1. cubic N8 Re1 Sc6 (space group Fm-3m, #225), (100) facet: DFT-r2SCAN E_surf 1.13 J m⁻²
2. rhombohedral C4 Ti1 W3 (space group R3m, #160), (01-18) facet: DFT-r2SCAN E_surf 3.40 J m⁻²
3. cubic Ru2 Sc1 Y1 (space group Fm-3m, #225), (111) facet: DFT-r2SCAN E_surf 1.91 J m⁻²
4. hexagonal As1 Nb3 S3 (space group P63/m, #176), (21-31) facet: r2SCAN+rVV10 E_surf 1.14 J m⁻²
5. orthorhombic Be1 Mo2 O4 (space group Pnma, #62), (111) facet: r2SCAN+U E_surf 1.81 J m⁻²
6. cubic Ga1 Pt2 (space group Fm-3m, #225), (111) facet: DFT-r2SCAN E_surf 1.55 J m⁻²
7. LiFe2Ir4Ga (space group Pmm2), (010) surface: DFT-r2SCAN E_surf 1.43 J m⁻²
8. Ti2MnFe (space group Fm-3m), (210) surface: DFT-r2SCAN E_surf 2.07 J m⁻²
9. BaCuSi (space group P63/mmc), (10-13) surface, another cut: DFT-r2SCAN E_surf 0.81 J m⁻²
10. tetragonal Cs3 P2 Ru4 Si2 Th1 (space group P4/nmm, #129), (001) facet: r2SCAN+rVV10 E_surf 0.10 J m⁻²
11. monoclinic As4 Be1 Si2 Zn1 (space group Pc, #7), (12-3) facet: DFT-r2SCAN E_surf 0.89 J m⁻²
12. RhPdAuIn2 (space group Pmc21), (010) surface: r2SCAN+rVV10 E_surf 1.37 J m⁻²
13. tetragonal Bi3 O1 Sr5 (space group I4/mcm, #140), (213) facet: r2SCAN+rVV10 (remark: perhaps lowered by a distortion) E_surf 0.69 J m⁻²
14. tetragonal Cu1 Hf1 Lu1 S4 (space group P4122, #91), (001) facet: DFT-r2SCAN E_surf 0.66 J m⁻²
15. hexagonal Bi2 Tl1 (space group P6/mmm, #191), (21-31) facet: r2SCAN+rVV10 E_surf 0.46 J m⁻²
16. orthorhombic Ga2 Mo1 (space group Cmcm, #63), (151) facet: DFT-r2SCAN E_surf 1.90 J m⁻²
17. tetragonal S1 Se4 Si5 Ti5 (space group P4/n, #85), (001) facet: DFT-r2SCAN E_surf 0.13 J m⁻²
18. Ti3Os5Ge2 (space group R-3m), (10-17) surface: r2SCAN+rVV10 E_surf 3.13 J m⁻²
19. hexagonal As1 P1 Sc2 (space group P63/mmc, #194), (10-11) facet: DFT-r2SCAN E_surf 1.36 J m⁻²
20. orthorhombic Bi3 O7 Ta1 (space group C2221, #20), (011) facet: DFT-r2SCAN E_surf 0.57 J m⁻²
21. cubic Bi1 Cs3 Se3 (space group P213, #198), (110) facet: r2SCAN+rVV10 E_surf 0.26 J m⁻²
22. rhombohedral Pt3 Zn1 (space group R-3m, #166), (0001) facet: DFT-r2SCAN E_surf 1.29 J m⁻²
23. orthorhombic C2 N1 Re6 (space group Cmcm, #63), (001) facet: DFT-r2SCAN E_surf 2.93 J m⁻²
24. hexagonal Mg1 N1 Sc2 (space group P63/mmc, #194), (10-11) facet: DFT-r2SCAN E_surf 1.26 J m⁻²